Formula  Space group  Functional  Imaginary part of the interband dielectric function at 3 eV  Imaginary part of the interband dielectric function at 5 eV
LiIrPt2  Cmmm, No. 65  r2SCAN  9.7  6.2
Co4Zn5  I4/mmm, No. 139  r2SCAN  15  10